Simulation summary

LAK predicts that Zr2CN (space group R-3m) has an electronic density of states near the Fermi level (within about 0.2 eV) of 0.234 states/eV per atom and a mean Fermi speed of 8.806 10⁵ m/s. HSE06 predicts that Mg2YAg (space group F-43m) has a lowest Γ-point phonon frequency excluding acoustic modes (imaginary reported as negative) of 100.5 1/cm. PBEsol gives MgCo3Al2 (space group P4/mmm) an electronic density of states near the Fermi level (within about 0.2 eV) of 0.465 states/eV per atom, a G_VRH of 106.2 GPa, a Young's modulus (Voigt–Reuss–Hill average) of 258.9 GPa, an elastic stiffness c11 of 272.2 GPa, an elastic stiffness c12 of 101.1 GPa and an elastic stiffness c13 of 97.59 GPa. HSE06 predicts that ScZrRh2 (space group Fm-3m) has an electronic density of states near the Fermi level (within about 0.2 eV) of 0.629 states/eV per atom and a mean Fermi speed of 5.079 10⁵ m/s. PBEsol predicts that In2AlGaS4 (space group I-42m) (remark: without LO-TO splitting) has a highest-frequency Γ mode without LO–TO splitting of 446 1/cm. PBEsol gives PdAl2Se4 (space group I-42m) a lowest Γ-point phonon frequency excluding acoustic modes (imaginary reported as negative) of 60.10 1/cm. PBEsol predicts that Sr2BaPbS4 (space group P2/m) has a conduction-band effective mass of 0.46 m₀. r²SCAN+rVV10 gives WTiMo2Te8 (space group Pmm2) (at a pressure of 1.5 GPa) a maximum first-shell W–neighbour separation r_max of 2.721 Å and a volume change of -3.966 %. WC gives LaTi2Ga2 (space group I4/mmm) (at the lattice parameters of LaSc2Ga2) an electronic density of states near the Fermi level (within about 0.2 eV) of 1.072 states/eV per atom, a spin polarization near the Fermi level of 16.69 % and a largest local magnetic moment (spin contribution) of 0.757 μB. PBEsol gives Al8P3As4Sb (space group Pm) a longitudinal sound speed in the polycrystalline material of 6.161 km/s, a polycrystalline shear wave velocity of 3.449 km/s and a Debye temperature from elastic constants of 404.1 K. r2SCAN gives LaScGa2 (space group P4/mmm) (-1% uniaxial strain along [001]) a strain averaged over the two transverse directions of 0.327 %. SCAN+rVV10 predicts that InAlGaP3 (space group Cc) has a mean atomic volume of 21.8 Å^3/atom. PET-OMAD-S (machine-learned potential) predicts that CaAgRhH6 (space group F-43m) has an incompressibility of 64 GPa. GW (G0W0 from HSE06) gives CuInSTe (space group I212121) a theoretical lowest direct bandgap of 0.778 eV. HSE06 predicts that GdIrSi3 (space group I4mm) has an electronic density of states near the Fermi level (within about 0.2 eV) of 0.218 states/eV per atom, a spin polarization near the Fermi level of 1.90 % and a largest local magnetic moment (spin contribution) of 7.071 μB. r2SCAN predicts that Cs2LiAgThO4 (space group Cm) has a conduction-band effective mass of 0.72 m₀. PBEsol gives LaCuGa2Al (space group I-4m2) a ΔHf of -0.54 eV/atom. WC predicts that Ti2InSi (space group P4/mmm) has a mean atomic volume of 16.5 Å^3/atom. EAM (force field) gives Zr2AgAl (space group P4/mmm) (+1.5% uniaxial strain along [110], other dimensions held) an E_strain of 1.665 meV/atom and a longitudinal stress in uniaxial tension (+) or compression (−) of 1.724 GPa. r2SCAN predicts that HfZrHg2 (space group P4mm) has a ΔHf of -0.08 eV/atom. PBEsol predicts that NaBrCl2 (space group P6_3/mmc) has a ΔHf of -1.02 eV/atom. PBEsol gives La2ZnSi (space group Amm2) a mean atomic volume of 25.3 Å^3/atom. HSE06 gives SrCu2SiSSe3 (space group P1) a theoretical bandgap of 2.20 eV. AM05 predicts that ZrGe (space group Pnma) (remark: doubtful: it includes the strain energy of another functional's geometry) has a ΔHf of -0.90 eV/atom. PET-OMat-S (machine-learned potential) gives Cs3Au2Br (space group Immm) a mean atomic volume of 51.2 Å^3/atom. HSE06 predicts that CsK2BiF6 (space group R3) (at the lattice parameters of CsRb2BiF6) (remark: without LO-TO splitting) has a highest-frequency Γ mode without LO–TO splitting of 412 1/cm. optB88-vdW gives GeSi7C2 (space group R3m) (-3% biaxial strain in (0001), no Poisson relaxation) a theoretical bandgap of 0.00 eV. r2SCAN gives Mg2Sn2SSe3 (space group Pmm2) a ρ of 4.856 g/cm³, an average nearest-neighbor distance of 2.739 Å, a unit-cell edge length a of 3.985 Å, a b-axis length of 5.794 Å, a c lattice constant of 8.221 Å and an average nearest-neighbor distance at the 6-coordinate Mg site of 2.778 Å. r2SCAN predicts that Cu2AlBS4 (space group I-4) (+0.8% biaxial strain in the (001) plane) has an E_strain of 0.836 meV/atom and a mean in-plane stress (negative in compression) of 1.019 GPa. HSE06 gives NiSn2 (space group I4/mcm) a theoretical bandgap of 0.00 eV. r2SCAN predicts that BaMgSiSn2 (space group I-4m2) has a ρ of 4.950 g/cm³, an average nearest-neighbor distance of 3.039 Å, a unit-cell edge length a of 4.874 Å, a c lattice constant of 12.06 Å and an average nearest-neighbor distance at the 4-coordinate Si site of 2.857 Å. HSE06 gives K5AuO2Te (space group P4/mmm) a ΔHf of -1.08 eV/atom.